Simulation summary

TM run on Heusler ScNi2In finished: density of states within about 0.2 eV of the Fermi level = 0.614 states/eV per atom, mean Fermi velocity = 4.885 10⁵ m/s
HSE06 run on ScNb2Al4 in I4/mmm, #139, on the lattice of ScW2Al4 finished: density of states within about 0.2 eV of the Fermi level = 0.298 states/eV per atom